Calculations on the (Y_Zr + C_O) complex in ordered Hf0.5Zr0.5O2 [Pc] (polar orthorhombic phase, Hf and Zr in alternate (001) planes, charge +2, spin 1/2, on the O site with 2 Hf and 2 Zr at a mean 2.19 Å, about C1 symmetry, nucleus: Zr with 6 O at 2.06 to 2.19 Å and 1 C at 2.34 Å, 2.34 Å from the atom with the most spin) with r2SCAN on HSE06 geometries (remark: the isotropic part lacks core polarization; in a test radical the isotropic part was over 25% off the all-electron value) yield an anisotropic component (A∥ − A_iso)/2 of the ⁹¹Zr hyperfine tensor of -4.85 MHz.

Calculations on the aqueous cleavage of the Si-O bond of Si(OH)3-OH by F⁻ (2 further explicit waters, etchant at 1 mol/L, associative path) with ωB97M-V/SMD//B3LYP-D4 (remark: this method missed its lab check) yield a ΔG of the reactant complex vs. separated reactants (25 °C) of -2.4 kJ mol⁻¹, a Gibbs free energy of the first transition state (Si-F bond formation) relative to the separated reactants at 25 °C of 18.5 kJ mol⁻¹, a free energy of the adduct intermediate relative to the isolated reactants at 25 °C of 11.9 kJ mol⁻¹, a ΔG(TS2, Si–O cleavage + H transfer) vs. separated reactants at 25 °C of 62.3 kJ mol⁻¹ and a ΔG(separated reactants → product complex) at 25 °C of 11.9 kJ mol⁻¹.

With r2SCAN on HSE06 geometries, we obtain for Co_Ti in anatase (titanium(IV) oxide) (charge -2, spin 3/2, about C2 symmetry, nucleus: O with 2 Ti at 1.86 to 1.87 Å and 1 Co at 2.13 Å, 2.13 Å from the atom with the most spin, mean of 2 alike) (remark: in a test radical the isotropic part was over 25% off the all-electron value) an isotropic ¹⁷O HFCC of -12.8 MHz and an anisotropic part b of the ¹⁷O hyperfine interaction (A∥ = a_iso + 2b) of -2.86 MHz.

With DFT (r2SCAN), we obtain for F-43m 3C-SiC with S impurities filling 3.12% of the Si sites (N_S = 1.5×10²¹ cm⁻³) (periodic array of neutral dopants, at the undoped r2SCAN lattice, site symmetry 3m, no spin-orbit coupling) (remark: not checked against measurements) a calculated average in-gap impurity band energy relative to the VBM of 1.27 eV, a calculated offset from the valence band maximum to the bottom of the in-gap dopant band of 0.90 eV, a calculated E_top − E_VBM for the impurity band in the gap of 1.41 eV, a fractional occupation of the impurity band in the band gap of 100 %, a S contribution to the impurity band in the band gap of 24 % and a degree of localisation of the in-gap impurity band on the atoms neighbouring S of 37 %.

With r2SCAN+rVV10, we obtain for Pt_Zn in ordered Mg0.5Zn0.5Se [P-4m2] (an ordered alloy) a distance between Pt and its nearest neighbor Se in the 0 charge state of 2.48 Å, a distance of the Pt atom from the lattice site, charge 0 of 0.36 Å, a distance between Pt and its nearest neighbor Se in the -1 charge state of 2.44 Å, a distance of the Pt atom from the lattice site, charge -1 of 0.93 Å, a distance between Pt and its nearest neighbor Se in the -2 charge state of 2.43 Å and a distance of the Pt atom from the lattice site, charge -2 of 1.29 Å.

With r2SCAN with HSE06 band edges, we obtain for Hf_Sr in Aurivillius-phase strontium bismuth tantalum oxide [Cmc21] (with the pure elements as reservoirs) (remark: not checked against measurements) a defect formation energy E^f for a mid-gap Fermi level of -1.72 eV and a ground-state defect charge for EF − EV = Eg/2 of 2 e.

Calculations on a vanadium atom occupying an aluminum lattice site in magnesium aluminium oxide spinel [Fd-3m] with r2SCAN with HSE06 band edges (remark: this method missed its lab check) yield a highest stable charge state of 2 e and a minimum stable charge state of -1 e.

With DD-RSH-CAM, we obtain for Re_Y in YAG (yttrium aluminium garnet) [Ia-3d] (remark: spin-orbit coupling matters here, and is left out; less sure for a partly filled d or f shell; the host's gap may be too wide) a (-/0) defect level above the top of the valence band of 5.75 eV, a (-/0) defect level below the bottom of the conduction band of 2.33 eV, a (2-/-) defect level above the top of the valence band of 7.10 eV and a (2-/-) defect level below the bottom of the conduction band of 0.98 eV.

Calculations on Be on C's site next to Si on C's site in C [Fd-3m] (in its lowest form at each charge) with DD-r2SCAN (remark: the pair may not be bound) yield a (2-/-) defect level above the top of the valence band of 4.63 eV, a ∂(ε(-1/-2) − E_VBM)/∂P of 8 meV/GPa and a pressure dependence of the (-1/-2) level depth below EC, d(EC − ET)/dP of -2 meV/GPa.

With DFT (r2SCAN), we obtain for an O atom (bonded to 1 In, 1 Ga and 2 Zn; 3.94 Å from the defect) at an O vacancy holding one H (charge +1; as H on metal; the missing O was bonded to 1 In and 2 Zn; nearest metals Zn at 1.9 Å, Zn at 1.9 Å, In at 2.8 Å, Ga at 3.2 Å and Ga at 3.4 Å) in amorphous In-Ga-Zn oxide (In:Ga:Zn = 1:1:2) (remark: such values missed their lab check; a learned potential made the glass) a ¹⁷O quadrupole coupling C_Q (eQV_zz/h) of -3.01 MHz and a quadrupolar asymmetry parameter ηQ of 0.75.

With RPBE on r2SCAN+rVV10 geometries, we obtain for a shorted capacitor of wurtzite AlN (0001) between Ru(0001) electrodes (8 cation planes thick, hcp Ru strained to fit the film, abrupt single-domain model, with 1/3 H added for each outermost cation at its top interface) (remark: not checked against measurements; sensitive to the k-mesh; such voltages were far off in lab checks, mostly with the wrong sign) a built-in voltage (ΦBn,top − ΦBn,bottom)/q at D = 0 of 0.00 V.

Calculations on Si3H8* + Cl* → SiH3SiH2SiH2* + HCl* on Si-terminated NbSi2(10-12) with a Cl precoverage of 9.1 per nm² (1.53 nm² cell) with RPBE//rev-vdW-DF2 (remark: the layer has a lower arrangement that the search missed; the barrier may be too high, as the path starts above the reactants' lowest state; the surface itself rearranges; the search may have missed a lower arrangement of the layer; may include a further rebuilding of the surface; it binds differently on the clean surface) yield a TS energy shift, covered minus clean surface, gas-referenced of 2.24 eV.

Calculations on the etch step SF4(g) → F (on 1 Si) + SF3 (on 1 C) (SF4 breaking its S-F bond) on 4H-SiC(11-20), bare (1.07 nm² cell) with rev-vdW-DF2//r2SCAN+rVV10 (remark: not checked against measurements) yield a reaction energy from the separated reactants to the product of -2.66 eV.

Calculations on an O atom (bonded to 2 In, 1 Ga and 1 Zn; 2.84 Å from the defect) at interstitial H (charge -1; as a hydroxyl; nearest metals Zn at 2.3 Å, Zn at 2.4 Å, Ga at 2.6 Å, In at 2.6 Å and In at 3.0 Å) in amorphous In-Ga-Zn-O (In:Ga:Zn = 1:3:2) with DFT (r2SCAN) (remark: not checked against measurements; a learned potential made the glass; metals trap two of the electrons, and in HSE06 such forms are almost never as stable as charge +1; without the cell's charged background, about 0.2 eV higher per unit of positive charge; with the core hole its sign may differ) yield an initial-state ΔBE(O 1s) vs. the O mean in the defect-free film of -0.01 eV and an initial-state O 1s core-level shift (CLS) from the same atom's binding energy in the pristine structure of -0.23 eV.

Calculations on a single Ta adatom at an A step (with a square microfacet) of Hf(0001) with transition-state theory on r2SCAN+rVV10 with PBEsol's prefactor (remark: this method missed its lab check on barriers; functionals disagree on its spin; the slab's magnetism may be an artefact; the prefactor is assumed, and may be tenfold off) yield a step-edge exchange rate per path for adatom descent at 25 °C of 160 s⁻¹, a step-edge exchange rate per path for adatom descent at 100 °C of 15000 s⁻¹, a step-edge exchange rate per path for adatom descent at 250 °C of 2.7e+06 s⁻¹ and a step-edge exchange rate per path for adatom descent at 400 °C of 4.9e+07 s⁻¹.

Calculations on a kink in the {100}-microfaceted close-packed step (A step) on the (111) surface of Cu (copper) [Fm-3m] (unreconstructed, from the vicinal (659) surface with kinks 8.8 Å apart and terraces 8.3 Å wide) with RPBE on rescaled PBEsol geometries (remark: the same calculation in r2SCAN+rVV10 missed its lab check) yield an average distance between independent, thermally generated kinks as estimated at 25 °C of 14 nm.

With RPBE on r2SCAN geometries, we obtain for the recoil ejection of TiO from the surface of bare TiN(100) modified by 2:1 O-for-N replacement (8.4/nm²) (kick along the outward normal to the group TiO as a whole with ligands that it shared with its neighbours, which has 3 Ti-O and 1 O-Ti bonds to the surface and whose Ti lies 0.61 Å below the highest atom, 0.71 nm² cell at 0 K) (remark: not checked against measurements) an energy to remove a neutral TiO fragment to infinity without any relaxation of 11.51 eV.

Calculations on the aqueous cleavage of the Zr-O bond of ZrF3-OZr(OH)3 (a cluster model of ZrO2) by HF with H3O⁺ (3 further explicit waters, etchant at 1 mol/L, its parts already together, a path on which the metal first binds the new group) with r2SCAN-D4/SMD//B3LYP-D4 (remark: this method missed its lab check; the change with temperature is unreliable; the metal has fewer neighbors than in many solids, so may react far more easily than its film; the metal may hold too few waters; ωB97M-V's barriers on metals are below measured ones; forms with a further bridge, which can be much lower, were left out) yield a log10(k_Eyring/s⁻¹) per bond at 80 °C with 1 mol/L pre-associated etchant of 7.1.

Calculations on Os_Ga in cubic gallium monoarsenide (charge 0, spin 1/2, about C3v symmetry, nucleus: Os with 4 As at 2.38 to 2.40 Å, part of the defect and with the most spin) with PBEsol on HSE06 geometries (remark: transition-metal guests' couplings missed their lab check; sensitive to the k-mesh; much of the isotropic part may be the PAW potential's error; the PAW potential made test molecules' isotropic parts too large; the orbital term is left out, and may be large; the isotropic part lacks core polarization) yield an A_iso(¹⁸⁹Os) of -21.0 MHz.

With DFT (r2SCAN), we obtain for Ta substituting for Al at the Σ3 (111)[1-10] symmetric tilt grain boundary in CsCl-type RuAl (1.62 solute atoms per nm²) (remark: not checked against measurements; the solute's site lies off the boundary plane) an E_seg at the most stable site vs. the same site type in bulk RuAl (negative if bound) of 0.62 eV.

With r2SCAN on HSE06 geometries, we obtain for Na_Al in α-aluminum(III) oxide (charge +1, spin 3/2, about C3 symmetry, nucleus: Al with 6 O at 1.83 to 2.00 Å, 1.86 Å from the atom with the most spin, mean of 3 alike) (remark: the ground state is unsure; the isotropic part lacks core polarization) an isotropic hyperfine parameter a for ²⁷Al of -5.54 MHz and a ²⁷Al anisotropic hyperfine constant b (A∥ = a + 2b) of 0.26 MHz.

With hybrid DFT (HSE06), we obtain for Li on Zn's site next to Sn on Zn's site in wurtzite ZnO [P63mc] (in its lowest form at each charge) (remark: not checked against measurements) a hydrostatic strain-induced shift in formation energy for charge state q = +1 at ΔV/V = -1.5%, with EF at the valence band maximum of 97 meV, a hydrostatic strain-induced shift in formation energy for charge state q = +1 at ΔV/V = +1.5%, with EF at the valence band maximum of -106 meV, a change in defect formation energy at -2% biaxial strain in the (001) plane for charge state +1, with the Fermi level at the VBM of 297 meV, a change in defect formation energy at +2% biaxial strain in the (001) plane for charge state +1, with the Fermi level at the VBM of -318 meV, a strain-induced shift in formation energy for the lowest-energy defect orientation, uniaxial stress along [100], -1% strain, q = +1, EF = E_VBM of 58 meV and a strain-induced shift in formation energy for the lowest-energy defect orientation, uniaxial stress along [100], +1% strain, q = +1, EF = E_VBM of -29 meV.

With rev-vdW-DF2, we obtain for the band of the antisymmetric C-H stretch of CH2 bonded to two C (one mode per cell) at the reacting site before the step O-Ru(EtCp)* + N2H4 → O-Ru(NHNH2)* + EtCpH (earlier: Ru(EtCp)(dmpd) binds at O-H and loses dmpd as Hdmpd; dmpd = 2,4-dimethylpentadienyl) on alpha-cristobalite SiO2 (101) surface carrying 4.9 × 10¹⁴ single silanols/cm² (1.6 nm² cell) (remark: such values missed their lab check in r2SCAN+rVV10) a vibrational frequency in the harmonic approximation of 2951 cm^-1.

With r2SCAN+rVV10 on rescaled r2SCAN geometries, we obtain for N_i in Re (rhenium) [P63/mmc] (under 1 bar of N2, if no compound forms) (remark: the same calculation in r2SCAN missed its lab check on heats of solution) a log₁₀ ceq (dissolved N atoms per host atom, T = 100 °C) of -5.5, a log₁₀ ceq (dissolved N atoms per host atom, T = 400 °C) of -5.1 and a log₁₀ ceq (dissolved N atoms per host atom, T = 800 °C) of -4.9.